At the r²SCAN+U level, Li4Ni3Ti3Sb2O16 in Cm shows a minimum site-exchange energy of two unlike atoms of -0.86 eV.
According to evGW0 from r²SCAN, MgGa2Te4 in I-4 has a minimum vertical QP gap in eigenvalue-only self-consistent GW with fixed W (evGW0) of 2.93 eV.
According to DFT (r2SCAN), the (110) surface of LaY15Au16 in Fm-3m has a surface energy per unit area of 1.1 J/m^2.
At the r²SCAN+rVV10 level, Pb3TiO5 in P21 shows a density of 8.02 g/cm3, an energy relative to competing phases of 47 meV per atom and a cohesive energy of 5.13 eV atom⁻¹.
At the DFT (r2SCAN) level, Fe31Pd32Sb in I4/mmm shows a shear modulus G of 72 GPa and a Young modulus of 190 GPa.
According to DFT (r2SCAN), Li6Cu7 in R-3m has a shear modulus G of 28 GPa and a Young modulus of 72 GPa.
At the DFT (r2SCAN) level, the neutral Al vacancy in V4AlC3 MAX phase in P63/mmc shows a change in net magnetic moment per vacancy of 0.00 μ_B.
According to DFT (r2SCAN), rock-salt HfC in Fm-3m has a surface energy of the most stable facet and termination of 1.87 J/m^2 and a work function of the most stable termination of the lowest-energy surface of 4.10 eV.
According to r²SCANh, KGe3As3 in Pnma has a theoretical lowest direct bandgap of 1.77 eV, a theoretical electronic band gap Eg with SOC included of 1.72 eV, a density of 4.25 g/cm3 and an energy relative to competing phases of 21 meV per atom.
At the r²SCAN+rVV10 level, Mn2VGe in Fm-3m shows a ΔHf of -0.3 eV atom⁻¹.
At the r²SCAN, for its lowest face level, AuTi5N4 in R-3m shows an E_surf of 1.46 J/m^2 and a WF of 3.33 eV.
According to r²SCAN+rVV10, AgCNO in Cmcm has a magnetic moment per atom of 0.0 μ_B/atom.
At the r²SCAN+U level, Ba8Ca8Mo7SeF56 in P1 shows a density of 4.43 g/cm3 and an energy relative to competing phases of 72 meV per atom.
According to G0W0@r²SCAN, Lu2Be2SiO7 in P-421m has a theoretical fundamental band gap from G₀W₀ of 7.80 eV.
At the hybrid DFT (HSE06) level, Cs2PtAs2 in Cmcm shows a volume of 35 Å³ per atom.
At the DFT (r2SCAN) level, the (10-10) surface of SrSn3O4 in P-62c shows a surface energy per unit area of 0.4 J/m^2.